DFT results

Within vdW-DF-cx, GaIrCa2N (P4/mmm) is found to have a formation energy per atom of -0.74 eV/atom.
AgSbSe (Pmn21) was studied in PET-OMat-S (machine-learned potential), where its shear modulus (VRH average) equals 9.61 GPa, its Hill-averaged Young's modulus equals 27.19 GPa, its ν_VRH equals 0.415, its polycrystalline P-wave velocity equals 3.149 km s⁻¹, its polycrystalline transverse sound velocity equals 1.200 km s⁻¹ and its θ_D from elastic constants equals 137.5 K.